Computed values

Formula  Symmetry  Case  Functional  Work function [eV]
CaRu2As2  I4/mmm  (100) surface, 6.2 Å film  r2SCAN  4.16
TaCo  Cmcm  (010) surface, 4.1 Å film  r2SCAN  3.82
HfSTe  -  Br_S center in a sheet, 8.33% Br  PBEsol  4.76
VRu3  P6_3/mmc  (0001) surface, 4.2 Å film  HSE06  4.64
MgTaPt2  P4/mmm  (110) surface, 10.1 Å film  HSE06  4.50
MgLa2  Cmcm  (100) surface, 3.8 Å film  v2-sregTM  2.98
Zr2NbSe6  -  two-dimensional crystal  HSE06  5.14
Ca2Pd6Ge3  P-62m  (10-10) surface, 12.6 Å film  r2SCAN  3.64